Simulation summary

Crystal, Symmetry, System, Method, Remark, Result
α-cristobalite SiO2(101) with 4.9 single silanols per nm², -, "N atom (in C6H19HfN4; bonded to 2 C and Hf; one of 2 alike) of the adsorbed product of the step O-Hf(NEtMe)3* + N2H4 → O-Hf(NEtMe)2(NHNH2)* + HNEtMe (earlier: Hf(NEtMe)4 binds at O-H and loses NEtMe as HNEtMe), coverage 0.61 per nm²", r2SCAN ΔSCF on r2SCAN+rVV10 geometries, not checked against measurements; the product may have lower forms, ΔBE(N 1s) relative to N bonded to 2 C and 1 Hf in Hf(NEtMe)4(g) 0.25 eV; nitrogen 1s chemical shift (initial-state part only) vs. N bonded to 2 C and Hf in gas-phase tetrakis(ethylmethylamino)hafnium 0.68 eV; final-state contribution to the N 1s core-level shift relative to N bonded to 2 C and Hf in gas-phase Hf(NEtMe)4 -0.43 eV
clean c-TaN(100) with a distorted structure, -, "N atom (bonded to N, and to Ta of the surface) of intact adsorbed N2O, coverage 0.65 × 10¹⁴ cm⁻²", RPBE ΔSCF on r2SCAN+rVV10 geometries, "not checked against measurements; the thin slab distorts; the surface is metastable, as it has a lower form; the slab is probably too thin, so it may be 0.4 eV off; at best metastable, as a reacted form is lower", N 1s core-level shift vs. N-bonded N in gaseous N2O (adsorbate-free surface work function added to the binding energy) -7.90 eV
1 ML H(fcc)/Ru(0001), -, "N atom (in C6H18N3Sn; bonded to 2 C and Sn, and to Ru of the surface) of reacted Sn(NMe2)4 (split into C6H18N3Sn (on Ru) and C2H7N (with H from the slab, with no bond to the surface)), coverage 0.99 × 10¹⁴ cm⁻²", PBEsol ΔSCF on r2SCAN+rVV10 geometries, not checked against measurements; other products may be lower, N 1s binding energy shift with respect to N bound to 2 C and one Sn in gas-phase TDMASn after adding the work function of the adsorbate-free surface -0.73 eV
"Mo(110), with half a layer of O in threefold hollows (2×1)", -, "N atom (bonded to 2 C and Zr, and to Mo of the surface) of intact adsorbed Zr(NMe2)4, coverage 0.89 per nm²", PBEsol ΔSCF on r2SCAN+rVV10 geometries, "not checked against measurements; partly dissociated, with a bond stretched by over 18%", "N 1s core-level shift (CLS) referenced to N bonded to 2 C and Zr in a free Zr(NMe2)4 molecule, with the adsorbate-free substrate's work function added 0.47 eV"
sinoite (Si2N2O), -, "complex of antisite nitrogen on the oxygen sublattice and a missing oxygen atom (NO–VO), charge +1, atom: N with 3 Si at 1.65 to 1.76 Å, 2.7 Å from the defect", PBEsol ΔSCF on r2SCAN geometries, such values missed their lab check, N 1s core-electron binding energy shift (ΔCEBE) relative to the pristine lattice 1.35 eV
HfO2/GaN(0001), -, N atom (bonded to 4 Ga at 1.93 to 1.95 Å; 6.2 Å into the GaN from the interface at the N face (000-1) of GaN) in a stack, PBEsol ΔSCF on HSE06 geometries, atoms' shifts narrowly missed their lab check; one small model of the interface, N 1s XPS peak shift toward higher binding energy from the average position inside the GaN -0.01 eV; initial-state contribution to the N 1s core-level shift relative to the mean line inside the GaN -0.01 eV; electronic relaxation contribution to the N 1s BE shift from the average over interior nitrogen atoms of the GaN 0.00 eV
uncovered (111) face of CoSi2 with a terminal silicon–cobalt–silicon trilayer, -, "N atom (bonded to 2 C and Sn, and to Si of the surface; N-C 1.48 to 1.49 Å, N-Sn 2.33 Å, N-surface Si 1.94 Å) of intact adsorbed Sn(NMe2)4, coverage 0.91 × 10¹⁴ cm⁻²", RPBE ΔSCF on r2SCAN+rVV10 geometries, "not checked against measurements; partly dissociated, with a bond stretched by over 18%; at best metastable, as a reacted form is lower", N 1s binding energy shift with respect to N bound to 2 C and one Sn in gas-phase TDMASn after adding the work function of the adsorbate-free surface 0.92 eV
Si3N4 on polar GaN surfaces, -, N atom (bonded to 4 Ga at 1.95 to 1.98 Å; 1.2 Å into the GaN from the interface at the Ga face (0001) of GaN) in a stack, r2SCAN ΔSCF on HSE06 geometries, atoms' shifts narrowly missed their lab check; one small model of the interface, N 1s XPS peak shift toward higher binding energy from the average position inside the GaN 0.00 eV
amorphous InGaZnO4 with 6.9 OH groups/nm², -, "N atom (in C8H25N4Sn; bonded to H, 2 C and Sn; donating an H bond to O) of reacted Sn(NMe2)4 (turned into C8H25N4Sn (with H from the slab, on Ga and O)), coverage 0.86 × 10¹⁴ cm⁻²", r2SCAN ΔSCF on r2SCAN+rVV10 geometries, "not checked against measurements; one small patch, and a learned potential made the glass; the surface is metastable, as it has a lower form; other products may be lower", "N 1s core-level shift (CLS) referenced to N with 2 C and one Sn as bonded neighbors in the isolated Sn(NMe2)4 molecule 1.35 eV; initial-state contribution to ΔE_B(N 1s), referenced to the N site with one Sn and 2 C neighbors in Sn[N(CH3)2]4(g) 2.18 eV; final-state (screening) part of the N 1s shift (relative to N bonded to 2 C and Sn in gaseous Sn(NMe2)4) -0.83 eV"
β-Si3N4, P63/m, "interstitial Au, charge +1, atom: N with 3 Si at 1.77 to 1.78 Å and 1 Au at 2.37 Å, 2.4 Å from the defect", r2SCAN ΔSCF, such values missed their lab check, "nitrogen 1s core-electron binding energy minus its value at the same site in the defect-free lattice 0.90 eV; N 1s core-level shift with respect to the site-averaged pristine bulk value 1.00 eV; N 1s BE shift due to initial-state effects, relative to the same lattice site in the pristine bulk 1.34 eV; core-hole screening component of the nitrogen 1s XPS chemical shift vs. the same crystallographic site in the defect-free crystal -0.44 eV"
GaN, -, "platinum at an interstitial site (Pt(i)), charge 0, atom: N with 4 Ga at 1.86 to 1.97 Å, 3.2 Å from the defect", r2SCAN ΔSCF, such values missed their lab check, N 1s core-electron binding energy shift (ΔCEBE) relative to the pristine lattice 0.20 eV; initial-state term of ΔE_B(N 1s) (defective minus perfect crystal) 0.32 eV; screening contribution to the N 1s binding-energy shift with respect to the pristine crystal -0.12 eV
A-La2O3, -, "complex of nitrogen at the oxygen position and a missing oxygen atom (NO–VO), charge +1, on the O site with 4 La at 2.37 to 2.45 Å and the O site with 6 La at 2.73 Å, atom: N with 6 La at 2.51 to 2.98 Å and 2 O at 3.16 Å, part of the defect", r2SCAN ΔSCF, such values missed their lab check, "ΔE_B(N 1s) relative to N_O (q = -1) 0.18 eV; initial-state term of ΔE_B(N 1s) (reference: N on the O site, defect charge -1) 0.41 eV; N 1s XPS shift due to final-state effects (referenced to nitrogen substituting for oxygen in the -1 charge state) -0.23 eV"